Relaxed structures from a DFT study of these cases:
- bulk wurtzite Zn0.67Mg0.33O; ordered alloy with zigzag chains of the rarer cation, stress-free
- bulk rock-salt HfN; stress-free
- a shorted capacitor of wurtzite Zn0.67Mg0.33O (0001) between N-ended HfN(111) electrodes; 8 cation planes thick, ordered alloy with zigzag chains of the rarer cation, rock-salt HfN strained to fit the film, abrupt single-domain model

They can include metastable forms, forms that only their symmetry keeps from distorting, and reference structures, such as a clean host or a free molecule. Many lattices were held, and may come from another functional. Learned potentials proposed many of the starting structures, and made any amorphous part.

A periodic stack of film and electrode (15 Hf, 8 Mg, 18 N, 24 O and 16 Zn atoms), relaxed in r2SCAN+rVV10 with its third lattice vector free:
81
Lattice="5.6074 0 0 -2.8037 4.8578 0 0.0068 0.0157 35.5349" pbc="T T T"
O 2.807 1.658 1.907
O -0.001 3.223 1.946
O 5.564 0.009 1.97
Mg 1.866 0.018 2.458
Zn 4.645 1.638 2.573
Zn 1.853 3.229 2.572
O 1.841 0.007 4.456
O 4.652 1.621 4.55
O 1.85 3.245 4.55
Mg 5.598 0.005 5.103
Zn 2.773 1.608 5.112
Zn -0.031 3.26 5.106
O 2.775 1.604 7.102
O -0.031 3.249 7.098
O 2.803 4.856 7.08
Zn 4.653 1.613 7.672
Zn 1.847 3.239 7.667
Mg -0.954 4.856 7.71
O 4.646 1.597 9.671
O 1.842 3.236 9.663
O -0.981 4.845 9.683
Zn 2.772 1.614 10.255
Zn -0.028 3.221 10.254
Mg 2.763 4.842 10.286
O 2.773 1.603 12.247
O -0.02 3.229 12.247
O 2.789 4.838 12.258
Zn 4.646 1.609 12.825
Mg -0.948 4.841 12.839
Zn 1.844 3.219 12.859
O 4.64 1.604 14.815
O -0.973 4.846 14.803
O 1.837 3.232 14.855
Zn 2.775 1.593 15.415
Zn -0.052 3.228 15.415
Mg 2.779 4.86 15.402
O 2.765 1.596 17.405
O -0.046 3.22 17.404
O 2.764 4.842 17.374
Zn 4.635 1.595 18.023
Mg 1.831 3.224 17.952
Zn -0.984 4.838 18.023
N 4.636 1.611 20.045
N 1.832 3.232 20.043
N -0.972 4.85 20.044
Hf 2.765 1.614 20.951
Hf -0.034 3.231 20.953
Hf 2.765 4.847 20.952
N 0.9 1.609 22.39
N 3.704 3.234 22.391
N 0.896 4.852 22.391
Hf 4.637 1.612 23.724
Hf 1.835 3.235 23.726
Hf -0.974 4.855 23.718
N 2.771 1.61 24.957
N -0.037 3.234 24.957
N 2.77 4.85 24.956
Hf 0.901 1.606 26.2
Hf 3.703 3.232 26.202
Hf 0.905 4.849 26.202
N 4.641 1.611 27.545
N 1.837 3.234 27.545
N -0.969 4.847 27.561
Hf 2.753 1.579 28.933
Hf -0.052 3.267 28.947
Hf 2.812 4.851 28.952
N 0.868 1.682 29.917
N 3.664 3.155 29.922
N 0.98 4.854 29.919
Hf 4.629 1.606 31.708
Hf 1.839 3.217 31.708
N -0.04 3.238 32.427
N 2.787 4.846 32.421
N 2.772 1.61 32.481
Hf -0.983 4.822 33.394
O 3.529 0.021 34.926
O 1.039 1.455 34.931
O -1.765 3.452 34.922
Zn 5.386 0.035 35.517
Mg 2.907 1.81 35.468
Zn 0.12 3.078 35.497
